According to HSE06, a Zn atom occupying a Ti lattice site in tetragonal STO in I4/mcm (charge -1, spin 1/2, about C1 symmetry, nucleus: O with 1 Ti at 1.83 Å, 1 Zn at 2.06 Å and 3 Sr at 2.60 to 2.81 Å, 3.04 Å from the atom with the most spin) (remark: this charge is never the stable one; some of the distortion may be the host's own) has a local p-channel spin population (PAW-sphere projection) of 0.017 electrons.
According to HSE06 on r²SCAN geometries, interstitially incorporated Rh in amorphous Hf2Si2O5N2 (charge +2, Fermi level at mid-gap, mean over cells' lowest sites) (remark: not checked against measurements; a learned potential made the glass) has a dissolution energy with respect to a free Rh atom of -2.32 eV.
At the r2SCAN level, an H atom (neighbours In at 1.82 Å (which has 5 O); nearest O at 2.61 and 2.76 Å) at an O vacancy holding one H (charge -1; as H on metal; the missing O was bonded to 3 In; nearest metals In at 1.7 Å, In at 1.9 Å, In at 2.3 Å, Zn at 3.0 Å and In at 3.8 Å) in a-In-Zn-O (cation ratio In:Zn = 5:1) (remark: such values missed their lab check, which had only other elements; a learned potential made the glass; it may ionize in a larger cell; metals trap two of the electrons, and in HSE06 such forms are almost never as stable as charge +1) shows a NQCC C_Q for ²H of 0.043 MHz and an asymmetry parameter of the nuclear quadrupole interaction of 0.04.
At the PBEsol on HSE06 geometries level, the complex formed by a Ca atom occupying a Ga lattice site and a Fe atom occupying a Ga lattice site in α-gallium(III) nitride (charge +1, spin 5/2, about Cs symmetry, nucleus: Ga with 4 N at 1.93 to 1.96 Å, 3.21 Å from the atom with the most spin, mean of 2 alike) (remark: the ground state is unsure; not a gapped ground state in this method; the isotropic part lacks core polarization) shows an A_iso(⁶⁹Ga) of 10.1 MHz and a dipolar hyperfine coupling T(⁶⁹Ga) (A∥ = A_iso + 2T) of 1.41 MHz.
According to PBEsol, substitutional Cu on an Ni site at the coincidence interface between Pnma NiSi(010) and Ta-terminated WC-type TaN(0001) (one solute atom per 1.42 nm², matched at 5:19 surface cells, rotated by 7.4°, TaN strained by 3.5% and -3%) (remark: not checked against measurements; an idealized interface, with no sites tried inside the TaN) has an energy of the solute at its most stable segregation site minus that on a substitutional site in bulk NiSi of -0.67 eV.
At the rev-vdW-DF2//r²SCAN+rVV10 level, the reaction Mn* + 2 Cl* + 2 NH3(g) → Mn vacancy + Mn(NH2)2(g) + 2 HCl(g) at a top Mn atom (originally bonded to 5 Cl) on MnCl2 (10-14) surface (1.58 nm² cell) (remark: r2SCAN+rVV10 missed its lab check on which materials etch) shows an overall ΔE per removed atom of 4.79 eV.
At the r²SCAN on HSE06 geometries level, a Re atom occupying a Si lattice site in alpha-quartz silicon dioxide (charge 0, spin 1/2, about C2 symmetry, nucleus: O with 2 Si at 1.61 to 1.62 Å, 3.47 Å from the atom with the most spin, mean of 2 alike) shows a C_Q(¹⁷O) of -5.26 MHz and a spin density integrated over the atom's Voronoi cell of 0.000 electrons.
At the HSE06 on r²SCAN geometries level, an O atom (bonded to 3 In and 1 Zn; 3.09 Å from the defect) at interstitial H (charge +1; as a hydroxyl; nearest metals In at 2.4 Å, In at 2.4 Å, Ga at 2.4 Å, Zn at 2.6 Å and Zn at 3.2 Å) in a-InGaZnO (In:Ga:Zn = 3:1:2) (remark: such values missed their lab check; a learned potential made the glass) shows a ¹⁷O quadrupole coupling constant (C_Q) of -1.15 MHz.
According to LDA, an α-In2Se3-type monolayer of GaInS3 (S-Ga-S-In-S from the bottom) (the polar form is the one with its fourfold metal below, in a form with the polarity reversed, on its own relaxed lattice) (remark: not checked against measurements) has an E − E_polar of 428.92 meV per 5-atom cell.
At the r²SCAN on HSE06 geometries level, the complex formed by a Sc atom occupying a Hf lattice site and a Ti atom occupying a Hf lattice site in baddeleyite-type hafnia (charge 0, spin 1/2, about C1 symmetry, nucleus: O with 3 Hf at 2.03 to 2.16 Å, 2.85 Å from the atom with the most spin) (remark: a lower, rearranged state exists) shows a C_Q(¹⁷O) of -1.07 MHz and a spin density integrated over the atom's Voronoi cell of 0.049 electrons.
At the rev-vdW-DF2 level, HCOO adsorbed on the Mo(110) surface with 2.3 preadsorbed EtCp ligands per nm² (1.75 nm² cell) (remark: this method missed its lab check on clean surfaces; the clean surface's cell may differ in width) shows an E_ads − E_ads(clean surface), positive if weaker of 0.07 eV.
At the HSE06-D3(BJ)//r²SCAN+rVV10 with a CCSD(T) cluster correction level, the reaction SnH3* + H* → SnH2* + H2(g) (elimination from an adsorbed fragment; the group's H leaves with the other site's H) at two bonded surface atoms (Si-SnH3 and Si-H) on otherwise H-passivated Si(110) surface (1.25 nm² cell) (remark: not checked against measurements; the path's product lies well above the lowest) shows an energy of reaction including desorption of the gaseous product of 2.10 eV, an energy change to the adsorbed products, before desorption of 2.01 eV and a gaseous product desorption energy of 0.09 eV.